First-principles data

Calculations on W replacing Al (W_Al) (site 2 of 2) in D022 niobium trialuminide (1 in every 27 substituted) with DFT (r2SCAN) yield a unit-cell edge length a of 3.850 Å, a length of lattice vector c of 8.564 Å, an average bond length at the dopant site (12 nearest neighbors) of 2.801 Å and a volumetric strain based on volume per atom of 0.654 %.
Calculations on ordered In0.25Ga0.25Al0.5N (I-42m) with hybrid DFT (HSE06) yield a unit-cell edge length a of 4.561 Å and a length of lattice vector c of 9.042 Å.
Calculations on ScTiGe4 (Amm2) with DFT (r2SCAN) yield a unit-cell edge length a of 3.726 Å, a unit cell dimension b of 3.746 Å, a length of lattice vector c of 14.77 Å, a mass density of 6.175 g/cm^3, a mean nearest-neighbour distance of 2.635 Å and a minimum interatomic distance of 2.531 Å.
With r2SCAN+D3(BJ), we obtain for Br substituting for Se (site 3 of 4) in In3GaSe4 (R3m) (1 in 16) a unit-cell edge length a of 3.985 Å, a length of lattice vector c of 49.97 Å, an average bond length at the dopant site (3 nearest neighbors) of 2.749 Å and a volumetric strain based on volume per atom of 1.280 %.